Simulation summary

r2SCAN+rVV10 on rev-vdW-DF2 geometries run on bare (-111) surface of the monoclinic polymorph of HfO2, ordered monolayer of the carboxylic acid C3H6O2 (R-COOH → RCOO* + H*, R = ethyl, H* on a surface anion), packing density 4.58 molecules/nm², 2 per supercell (remark: this kind of calculation missed its lab check; such changes were mostly too negative) finished: work function change upon coating (vacuum level shift, no band bending) = -1.53 eV
BEEF-vdW on rev-vdW-DF2 geometries run on bare monoclinic WO3(001), ordered monolayer of the amine C8H19N (R-NH2 → RNH2*, R = octyl), 1.84 molecules per nm², 1 per cell (remark: this kind of calculation missed its lab check; such changes were mostly too negative) finished: work function change upon coating (vacuum level shift, no band bending) = -1.25 eV
r2SCAN+rVV10 on rev-vdW-DF2 geometries run on clean Rh(111), ordered monolayer of the phosphonic acid C12H27O3P (R-PO(OH)2 → RPO3H* + ½ H2, R = dodecyl), packing density 4.6 molecules/nm², 2 per supercell (remark: this kind of calculation missed its lab check; such changes were mostly too negative) finished: work function shift relative to the uncoated surface = -1.75 eV
optB88-vdW on rev-vdW-DF2 geometries run on clean Cu(111), ordered monolayer of the carboxylic acid C3H6O2 (R-COOH → RCOO* + ½ H2, R = ethyl), packing density 4.55 molecules/nm², 1 per supercell (remark: this kind of calculation missed its lab check; such changes were mostly too negative; noisy by about 0.05 eV) finished: work function shift relative to the uncoated surface = -1.02 eV